Calculated properties

FePt2Ni in P4mm was studied in r²SCAN, where its electronic density of states near the Fermi level (within about 0.4 eV) equals 0.822 states/eV per atom, its electron spin polarization in an energy window around EF equals -49.54 % and its largest local magnetic moment (spin contribution) equals 3.275 Bohr magnetons.

A neutral Al-on-Mg antisite (next to 4 Al, 9 Mg and 1 Sr) in SrMg7Al5 in Cm (26-atom cell) was studied in OFR2, where its electronic density of states near the Fermi level (within about 0.4 eV) equals 0.398 states/eV per atom.

Within r²SCAN, Mo replacing Ge in Hf3Ge2 in P4/mbm (1 in 12) is found to have an electronic density of states near the Fermi level (within about 0.4 eV) of 0.592 states/eV per atom.

Within HSE, Re replacing Al in AlB2 (aluminum diboride) in P-3m1 (1 in 18) is found to have an electronic density of states near the Fermi level (within about 0.4 eV) of 0.115 states/eV per atom.

Within HSE12, BaSr4Ca8 in C2/m is found to have an electronic density of states near the Fermi level (within about 0.4 eV) of 0.885 states/eV per atom.

A neutral H interstitial in Hf2Rh6C in Fm-3m (36-atom cell) was studied in GGA-PBEsol, where its electronic density of states near the Fermi level (within about 0.4 eV) equals 0.493 states/eV per atom.

Within r²SCAN, Au7CdAg2 in C2/m is found to have an electronic density of states near the Fermi level (within about 0.4 eV) of 0.256 states/eV per atom and an enthalpy of mixing ΔH_mix from the C2/m end members Au7Ag3 and Au7Cd3 of -7.454 meV atom⁻¹.

Within HSE12, a neutral La-on-Pt antisite (site 2 of 5) in La2Pt8P in Cm (33-atom cell) is found to have an electronic density of states near the Fermi level (within about 0.4 eV) of 0.361 states/eV per atom.

Zn replacing Pt in Mg4IrPtAl2 in P-6m2 (1 in 4) was studied in DFT-LDA (remark: doubtful), where its electronic density of states near the Fermi level (within about 0.4 eV) equals 0.337 states/eV per atom.

Within vdW-DF-C09, Au substituting for Ni (next to 12 Ni) in Fe2Ni5 in R-3m (20% Au) is found to have an electronic density of states near the Fermi level (within about 0.4 eV) of 1.143 states/eV per atom, an electron spin polarization in an energy window around EF of -52.38 %, a net spin magnetisation per cell of 7.66 Bohr magnetons and a largest local magnetic moment (spin contribution) of 2.627 Bohr magnetons.

Ti replacing Nb (next to 3 C and 3 N) in Zr3Nb2CN4 in Cm (1 in 6) was studied in GGA-PBEsol, where its electronic density of states near the Fermi level (within about 0.4 eV) equals 0.345 states/eV per atom.

O substituting for B (6-fold site) in ZrIr3B4 in P63/m (1 in 16) was studied in r²SCAN, where its electronic density of states near the Fermi level (within about 0.4 eV) equals 0.217 states/eV per atom.

Within r2SCAN+D3(BJ), the neutral Ru vacancy in Ta3Ru2Al in P4/mmm (24-atom cell) is found to have an electronic density of states near the Fermi level (within about 0.4 eV) of 0.673 states/eV per atom.

Within r2SCAN+SOC, LaYSbO2 in I4mm is found to have an electronic density of states near the Fermi level (within about 0.4 eV) of 0.156 states/eV per atom.

A neutral Ga-on-Ti antisite in Ti3Ga in Pm-3n (32-atom cell) was studied in GGA-PBEsol, where its electronic density of states near the Fermi level (within about 0.4 eV) equals 1.226 states/eV per atom.

Ba replacing La in lanthanum orthoferrite (LaFeO3) (1 in 8) was studied in GGA-PBEsol, where its electronic density of states near the Fermi level (within about 0.4 eV) equals 0.499 states/eV per atom, its electron spin polarization in an energy window around EF equals -62.83 %, its net spin magnetisation per cell equals 23.39 Bohr magnetons and its largest local magnetic moment (spin contribution) equals 2.499 Bohr magnetons.

Within r2SCAN+D3(BJ)-ATM, a neutral Sc vacancy in Sc3InS in Pm-3m (40-atom cell) is found to have an electronic density of states near the Fermi level (within about 0.4 eV) of 0.554 states/eV per atom.

Sn replacing Nb in ZrNbMoIr in F-43m (12.5% Sn) was studied in HSE, where its electronic density of states near the Fermi level (within about 0.4 eV) equals 0.195 states/eV per atom.

Within r2SCAN+SOC, Au replacing Zn in Zr4ZnInC2 in P-6m2 (1 in 4) is found to have an electronic density of states near the Fermi level (within about 0.4 eV) of 0.519 states/eV per atom.

Within rVV10, Cr replacing Mo (site 2 of 2) in VMo2TaS8 in Pmm2 (1 in 4) is found to have an electronic density of states near the Fermi level (within about 0.4 eV) of 0.532 states/eV per atom, an electron spin polarization in an energy window around EF of -7.93 %, a net spin magnetisation per cell of 0.836 Bohr magnetons and a largest local magnetic moment (spin contribution) of 1.061 Bohr magnetons.

Within WC, a neutral Tc-on-Tl antisite in Tl2TcCl6 in Fm-3m (36-atom cell) (remark: doubtful: the average over energy may be far from the value at the Fermi level itself, and can even change the other way) is found to have an electronic density of states near the Fermi level (within about 0.4 eV) of 0.945 states/eV per atom.

Within r²SCAN, Fe replacing Co (site 1 of 2) in Ti3TaCo8 in P-4m2 (6.25% Fe) (remark: doubtful) is found to have an electronic density of states near the Fermi level (within about 0.4 eV) of 1.123 states/eV per atom, an electron spin polarization in an energy window around EF of -27.78 %, a net spin magnetisation per cell of 15.95 Bohr magnetons and a largest local magnetic moment (spin contribution) of 2.273 Bohr magnetons.

A neutral In vacancy (site 1 of 4) in In4Ga2P3Sb3 in P1 (36-atom cell) was studied in SOGGA, where its electronic density of states near the Fermi level (within about 0.4 eV) equals 0.251 states/eV per atom.

The neutral F vacancy (next to 2 Ca) in Cs4CaF5 in I4/m (30-atom cell) was studied in r2SCAN+SOC, where its electronic density of states near the Fermi level (within about 0.4 eV) equals 0.218 states/eV per atom.